Calculations on Al3 Co2 O20 V5 (Cmcm) (element: Li) with r²SCAN yield a mean voltage of filling it with Li of 3.04 V and a capacity on filling it with Li of 34 mAh/g.

With r²SCAN, we obtain for LiDFP (P42mc) a volume of 13.4 Å³ per atom.

With GGA-PBE, we obtain for CsLiF2 (Fd-3m) a density of 3.94 g/cm³, an energy above competing phases of 101 meV/atom and a cohesive energy of 3.86 eV/atom.

Calculations on Li2CaOs2O7 (I4/mmm) with r²SCAN linear response yield a magnon bandwidth by linear response of 226 meV, a Curie-Weiss temperature by linear response of -845 K and a magnon speed by linear response of 86.9 km/s.